Simulation summary

P21/c MoO2(010) on P21/c La2SiO5(010) was studied in r2SCAN+rVV10 (remark: this method failed a lab check: work of separation), where its interfacial work of separation equals 1.36 J m⁻².

Within r2SCAN+rVV10, Pt6Si5(001) grown on cubic ZrO2(111) (remark: this method failed a lab check: work of separation) is found to have an interfacial work of separation of 1.67 J m⁻².

ZrRu(100) grown on Ru(0001), lattice match 2 was studied in r2SCAN+rVV10, where its interfacial work of separation equals 4.61 J m⁻², its shortest nearest-neighbour distance across the interface equals 2.61 Å and its ΔΦ (ZrRu relative to Ru) equals -0.903 eV.

Within r2SCAN+rVV10, BiTaO4(010) grown on cubic ZrO2(110) is found to have an interfacial work of separation of 1.31 J m⁻², a shortest nearest-neighbour distance across the interface of 2.10 Å and an interface dipole (ID) of -0.728 eV.